According to r²SCAN-D4//ωB97X-D3(BJ), gaseous Si(iPr)F2 (name: difluoro(isopropyl)silicon) (remark: not checked against measurements) has a vertical ionization energy of 8.53 eV, an adiabatic ionization energy of 7.50 eV, a vertical electron affinity of 0.83 eV and an anion vertical detachment energy of 1.99 eV.
According to PBE0-D3(BJ)//ωB97X-D3(BJ), gaseous MgBr (name: magnesium monobromide) (remark: not checked against measurements) has a vertical ionization energy of 7.77 eV, an adiabatic ionization energy of 7.71 eV, a vertical electron affinity of 1.44 eV, an adiabatic electron affinity of 1.58 eV and an anion vertical detachment energy of 1.70 eV.